Simulation summary

We ran HSEsol on Y3Pt2AuIn3 [P-62m] and found that its density of states within about 0.2 eV of the Fermi level is 0.362 states/eV per atom.
We ran PET-OMat-S (machine-learned potential) on Ti3Se5 [C2/c] (+3.6% uniaxial strain along [010]) and found that its volume is 21.5 Å³/atom.